Simulation summary

Task: estimate the TASK result for an O vacancy near the interface of amorphous SiO2 on monolayer MoS2 (layer: amorphous SiO2, distance from interface 2: 6.5 Å, bonded atoms: 2 Si) (remark: one site in one model; shallow levels aren't counted).
Answer: energetically favoured defect charge q throughout the energy gap of single-layer MoS2 0.00 e